First-principles data

| Compound | Theory | Remark | Result |
|---|---|---|---|
| non-crystalline Ni56Ta28P16 | r2SCAN meta-GGA | a learned potential made the glass; this method failed its lab check | total thermal conductivity at 300 K 4.29 W/(m K); electronic thermal conductivity at 300 K 3.75 W/(m K); vibrational thermal conductivity at 300 K 0.54 W/(m K) |
| amorphous Ni57W43 | r2SCAN meta-GGA | a learned potential made the glass; some cells are partly ordered | density 14.5 g/cm³ |
| 79.6SiO2–15.7ZrO2–4.7Al2O3 glass (mol%) | r2SCAN meta-GGA | a learned potential made the glass | static dielectric constant 5.108 |
| 75SnO2–19Ga2O3–6ZnO glass (mol%) | r2SCAN+rVV10 | a learned potential made the glass | electronic dielectric constant 4.16; static dielectric constant 14.5 |